DFT results

[AM05] TaV2B6 (R-3m) (remark: doubtful: it includes the strain energy of another functional's geometry): energy relative to the composition-weighted average of VB2 and TaB2 in their P6/mmm forms = 21.54 meV per atom